Calculated properties

HSE06 run on Cs2RbKCd4P4 (C2/m) finished: avg. distance from K to its 12 NNs = 3.648 angstrom, avg. distance from Rb to its 12 NNs = 3.658 angstrom